[LAK on r2SCAN geometries] amorphous InGaZnO4, O atom (bonded to 3 In and 1 Ga at 2.04 to 2.38 Å), defect-free, quenched sample 5 (remark: such values missed their lab check; a learned potential made the glass): nuclear quadrupole coupling constant C_Q of ¹⁷O = -1.13 MHz